Calculated properties

According to rev-vdW-DF2, SiH2I2 adsorbed on Ni-terminated δ-Ni2Si(100) (axes b < a < c) precovered with 22.9 Ni per nm² (1.05 nm² cell) (remark: it may split as it lands) has a d(I_ads–Ni_surf), shortest of 2.58 Å, an I-Si bond length of the adsorbed species of 2.54 Å and a r<sub>max</sub>(Si–H), adsorbate-internal bonds of 1.50 Å.